We ran PBEsol on Ni_4/ZnO(10-10) (wurtzite, bare surface) (lowest form found, unreacted with the surface) (remark: the same calculation in r2SCAN+rVV10 missed its lab check; the intact adatom is only metastable; rests on an intact structure that is metastable against reacting with the surface; the flat form isn't level) and found that its detachment energy of one atom to an isolated adatom is 1.00 eV.
When a 5-atom Bi cluster on W(110), with half a layer of O in threefold hollows (2×1) (lowest form found, unreacted with the surface) is calculated with r2SCAN+rVV10 (remark: this method missed its lab check; a larger cell may hold a lower, longer shape; the flat form isn't level), the detachment energy of one atom to an isolated adatom is -0.08 eV.